| Crystal | Symmetry | System | Theory | Remark | Result |
|---|---|---|---|---|---|
| IrPt8(110) surface | No. 139 | 17.6 Å thick film | DFT-r2SCAN | - | average nearest-neighbor distance ⟨d_NN⟩ 2.737 Å; extent of the slab's atomic coordinates along the surface normal 15.59 Å; shortest interatomic distance 2.698 Å |
| Li3VOF5 | No. 1 | - | DD-RSH-CAM | - | theoretical HOMO-LUMO energy gap ΔE_HL 9.419 eV; maximum atom-resolved spin moment 0.881 μ_B |
| Ag2Sn3Se8 | C2/m | (110) surface, 13.0 Å film | N12 | doubtful: it includes the strain energy of another functional's geometry | γ_surf -0.10 J/m2 |
| Cs2CdTiO4 | No. 82 | - | HSE06+BSE | - | E_b (lowest direct exciton) 0.790 eV; energy of the first bright exciton 4.084 eV; photon energy at which the absorption coefficient reaches 10 μm⁻¹ 3.964 eV; reflectivity at 589 nm 10.30 %; RI at 589 nm 1.945 |